a-In2O3, In atom (bonded to 6 O; 2.79 Å from the defect) at interstitial H (charge +1; as a hydroxyl; nearest metals In at 2.4 Å, In at 2.4 Å, In at 2.8 Å, In at 2.9 Å and In at 3.3 Å) by r²SCAN (remark: such values missed their lab check, which had only other elements; a learned potential made the glass) => nuclear quadrupole interaction constant C_Q(¹¹⁵In) -135 MHz, electric-field-gradient (EFG) asymmetry η 0.71
reduced-density amorphous InGaZnO4 (ρ = 5.24 g cm⁻³), In atom (bonded to 5 O; 3.89 Å from the defect) at interstitial H (charge -1; as H on metal; nearest metals Ga at 1.6 Å, Ga at 2.5 Å, In at 2.7 Å, Ga at 3.2 Å and Ga at 3.8 Å) by r²SCAN (remark: such values missed their lab check, which had only other elements; a learned potential made the glass; usually not the lowest form at this charge) => nuclear quadrupole interaction constant C_Q(¹¹⁵In) -138 MHz, electric-field-gradient (EFG) asymmetry η 0.76
amorphous In-Zn oxide (In:Zn = 1:3), In atom (bonded to 6 O; 3.43 Å from the defect) at interstitial H (charge -1; as H on metal; nearest metals Zn at 1.8 Å, Zn at 1.9 Å, In at 2.1 Å, Zn at 2.9 Å and Zn at 3.0 Å) by r²SCAN (remark: such values missed their lab check, which had only other elements; a learned potential made the glass; usually not the lowest form at this charge; the sign means little, as η is near 1) => nuclear quadrupole interaction constant C_Q(¹¹⁵In) 162 MHz, electric-field-gradient (EFG) asymmetry η 0.96
amorphous In-Ga-Zn-O (In:Ga:Zn = 4:1:1), In atom (bonded to 6 O; 2.95 Å from the defect) at interstitial H (charge +1; as a hydroxyl; nearest metals Ga at 2.4 Å, In at 2.6 Å, In at 2.6 Å, In at 2.9 Å and Ga at 3.2 Å) by r²SCAN (remark: such values missed their lab check, which had only other elements; a learned potential made the glass; the sign means little, as η is near 1) => nuclear quadrupole interaction constant C_Q(¹¹⁵In) -123 MHz, electric-field-gradient (EFG) asymmetry η 0.96